Computed values

Formula	Space group	Functional	Result	expt.
tetragonal ordered Zr0.5Ti0.5PdSn	P-4m2	r2SCAN	ρ_calc 7.926 g/cc; nearest-neighbor distance averaged over all atoms 2.708 Å; average bond length from Ti to its 4 closest atoms 2.690 Å; average bond length from Zr to its 4 closest atoms 2.744 Å	-
rhombohedral Ce2Ir9La	R3m	r2SCAN	ρ_calc 16.43 g/cc; nearest-neighbor distance averaged over all atoms 2.755 Å; cell length a 5.317 Å; lattice parameter c 26.61 Å; average bond length from La to its 16 closest atoms 3.248 Å; average bond length from Ce to its 16 closest atoms 3.269 Å	-
Al2NiAg	P2/m	PBE	ρ_calc 6.251 g/cc; nearest-neighbor distance averaged over all atoms 2.653 Å; average bond length from Ag to its 12 closest atoms 2.751 Å; average bond length from Ni to its 12 closest atoms 2.751 Å	-
orthorhombic Al5As3GaP3	Pmm2	PBE	ρ_calc 3.260 g/cc; nearest-neighbor distance averaged over all atoms 2.417 Å; cell length a 3.975 Å; lattice parameter b 11.92 Å; lattice parameter c 5.613 Å; average bond length from As to its 4 closest atoms 2.463 Å	-
rhombohedral CoCs2F6Li	R-3m	PBEsol	ρ_calc 4.765 g/cc; nearest-neighbor distance averaged over all atoms 2.178 Å; cell length a 6.096 Å; lattice parameter c 28.95 Å; average bond length from Li to its 6 closest atoms 2.151 Å	-
AgSbS2	C2/c	PBEsol	ρ_calc 5.891 g/cc; nearest-neighbor distance averaged over all atoms 2.555 Å; cell length a 7.745 Å; lattice parameter b 7.787 Å; lattice parameter c 6.674 Å; interaxial angle β in the conventional cell 124.6 degrees	AgSbS2 (miargyrite, C2/c): density = 5.36 g/cm³
monoclinic ordered Al0.125In0.875P0.375As0.25Sb0.375	Pm	r2SCAN	ρ_calc 5.139 g/cc; nearest-neighbor distance averaged over all atoms 2.572 Å; cell length a 7.517 Å; lattice parameter b 8.705 Å; lattice parameter c 7.533 Å; interaxial angle β in the conventional cell 109.4 degrees	-
monoclinic BiS2Sb3Te4	Cm	PBE+D3(BJ)	ρ_calc 6.550 g/cc; nearest-neighbor distance averaged over all atoms 2.934 Å; cell length a 19.50 Å; lattice parameter b 4.165 Å; lattice parameter c 7.224 Å; interaxial angle β in the conventional cell 97.03 degrees	-
rhombohedral ordered InAl0.5Ga0.5O3	R3	LDA	ρ_calc 6.610 g/cc; nearest-neighbor distance averaged over all atoms 1.960 Å; cell length a 5.194 Å; lattice parameter c 13.62 Å; average bond length from Al to its 6 closest atoms 1.933 Å; average bond length from Ga to its 6 closest atoms 2.015 Å	-
orthorhombic lanthanum monoselenide (LaSe)	Immm	PBE	ρ_calc 6.366 g/cc; nearest-neighbor distance averaged over all atoms 3.051 Å; average bond length from Se to its 6 closest atoms 3.052 Å	-
orthorhombic Hf2N3Si2Zr3	Immm	PBEsol	ρ_calc 8.312 g/cc; nearest-neighbor distance averaged over all atoms 2.327 Å; cell length a 3.362 Å; lattice parameter b 5.005 Å; lattice parameter c 17.30 Å; average bond length from Si to its 6 closest atoms 2.535 Å	-
monoclinic Ag4CGeS6	Cm	PBE	ρ_calc 4.042 g/cc; nearest-neighbor distance averaged over all atoms 2.134 Å; cell length a 7.005 Å; lattice parameter b 11.81 Å; lattice parameter c 7.047 Å; interaxial angle β in the conventional cell 93.54 degrees	-
orthorhombic MoNb4TaW8	Amm2	PBE	ρ_calc 15.04 g/cc; nearest-neighbor distance averaged over all atoms 2.753 Å; cell length a 3.218 Å; lattice parameter b 4.544 Å; lattice parameter c 32.00 Å; average bond length from Mo to its 14 closest atoms 2.987 Å	-
GaInO3	R32	PBEsol	ρ_calc 6.906 g/cc; nearest-neighbor distance averaged over all atoms 2.029 Å; cell length a 5.278 Å; lattice parameter c 13.90 Å; average bond length from In to its 6 closest atoms 2.181 Å	-
orthorhombic HfNbO9Sr3Ta	Amm2	r2SCAN	ρ_calc 7.099 g/cc; nearest-neighbor distance averaged over all atoms 2.182 Å; cell length a 4.053 Å; lattice parameter b 5.753 Å; lattice parameter c 17.24 Å; average bond length from Nb to its 6 closest atoms 2.037 Å	-
cubic CoFe14Pd	Pm-3m	PBE	ρ_calc 8.252 g/cc; nearest-neighbor distance averaged over all atoms 2.463 Å; cell length a 5.755 Å; average bond length from Co to its 8 closest atoms 2.434 Å; average bond length from Pd to its 8 closest atoms 2.549 Å	-
trigonal Ca2H9MgNi3	P-3m1	PBEsol	ρ_calc 3.993 g/cc; nearest-neighbor distance averaged over all atoms 1.843 Å; cell length a 4.830 Å; lattice parameter c 5.962 Å; average bond length from Ca to its 12 closest atoms 2.420 Å; average bond length from Mg to its 12 closest atoms 2.425 Å	-
Ir2AlGa	P4/mmm	PBEsol	ρ_calc 14.70 g/cc; nearest-neighbor distance averaged over all atoms 2.605 Å; average bond length from Ga to its 8 closest atoms 2.605 Å; average bond length from Al to its 8 closest atoms 2.605 Å	-
monoclinic ordered Hg0.75Mg0.125Zn0.125S0.75Se0.25	Cm	r2SCAN	ρ_calc 6.652 g/cc; nearest-neighbor distance averaged over all atoms 2.482 Å; cell length a 13.63 Å; lattice parameter b 8.363 Å; lattice parameter c 9.897 Å; interaxial angle β in the conventional cell 133.3 degrees	-
CaHgAs	P-62m	PBE	ρ_calc 6.988 g/cc; nearest-neighbor distance averaged over all atoms 2.997 Å; cell length a 7.785 Å; lattice parameter c 4.286 Å; average bond length from As to its 9 closest atoms 3.073 Å	-
cubic ordered Al0.75Ga0.25P	P-43m	PBEsol	ρ_calc 2.796 g/cc; nearest-neighbor distance averaged over all atoms 2.365 Å; cell length a 5.463 Å; average bond length from Al to its 4 closest atoms 2.366 Å; average bond length from Ga to its 4 closest atoms 2.364 Å	-
monoclinic ordered BiSbSe1.5TeS0.5	Pm	PBE+D3(BJ)	ρ_calc 6.934 g/cc; nearest-neighbor distance averaged over all atoms 2.909 Å; cell length a 7.177 Å; lattice parameter b 4.140 Å; lattice parameter c 9.853 Å; interaxial angle β in the conventional cell 104.1 degrees	-
triclinic Al2GaInN12Sc8	P-1	r2SCAN	ρ_calc 4.903 g/cc; nearest-neighbor distance averaged over all atoms 2.175 Å; cell length a 6.282 Å; lattice parameter b 6.283 Å; lattice parameter c 8.209 Å; average bond length from In to its 6 closest atoms 2.245 Å	-
tetragonal Ba2NbO6Ti	P4/mmm	r2SCAN	ρ_calc 6.389 g/cc; nearest-neighbor distance averaged over all atoms 2.192 Å; cell length a 5.723 Å; lattice parameter c 4.058 Å; average bond length from Ba to its 12 closest atoms 2.864 Å	-
tetragonal ordered RbAl0.75Ga0.25O2	P-4m2	PBEsol	ρ_calc 3.852 g/cc; nearest-neighbor distance averaged over all atoms 2.142 Å; cell length a 5.734 Å; lattice parameter c 8.137 Å; average bond length from Al to its 4 closest atoms 1.741 Å; average bond length from Ga to its 4 closest atoms 1.808 Å	-
orthorhombic Co5Fe7NiPt	Amm2	PBE	ρ_calc 9.299 g/cc; nearest-neighbor distance averaged over all atoms 2.456 Å; cell length a 2.815 Å; lattice parameter b 4.097 Å; lattice parameter c 29.08 Å; average bond length from Ni to its 14 closest atoms 2.683 Å	-
rhombohedral ordered In0.5GaAl0.5O3	R3	PBEsol	ρ_calc 6.183 g/cc; nearest-neighbor distance averaged over all atoms 1.936 Å; cell length a 5.074 Å; lattice parameter c 13.63 Å; average bond length from In to its 6 closest atoms 2.172 Å; average bond length from Ga to its 6 closest atoms 2.020 Å	-
cubic ordered Mg0.5Cd0.5In2O4	F-43m	PBE	ρ_calc 6.175 g/cc; nearest-neighbor distance averaged over all atoms 2.159 Å; cell length a 9.200 Å; average bond length from Mg to its 4 closest atoms 2.094 Å; average bond length from Cd to its 4 closest atoms 2.198 Å	-
hexagonal ordered SrAl0.25Ga0.75Ge	P-6m2	r2SCAN	ρ_calc 4.855 g/cc; nearest-neighbor distance averaged over all atoms 2.780 Å	-
monoclinic Al2GaIn3O12Zn3	Cm	PBEsol	ρ_calc 5.943 g/cc; nearest-neighbor distance averaged over all atoms 1.954 Å; cell length a 5.679 Å; lattice parameter b 9.836 Å; lattice parameter c 8.772 Å; interaxial angle β in the conventional cell 102.5 degrees	-
rhombohedral Mo2N3Ta	R32	r2SCAN	ρ_calc 11.08 g/cc; nearest-neighbor distance averaged over all atoms 2.192 Å; cell length a 5.021 Å; lattice parameter c 8.544 Å; average bond length from Mo to its 6 closest atoms 2.201 Å; average bond length from Ta to its 6 closest atoms 2.190 Å	-
monoclinic Si5Sn	P2_1/m	r2SCAN	ρ_calc 3.228 g/cc; nearest-neighbor distance averaged over all atoms 2.384 Å; cell length a 5.624 Å; lattice parameter b 3.970 Å; lattice parameter c 11.94 Å; interaxial angle β in the conventional cell 90.07 degrees	-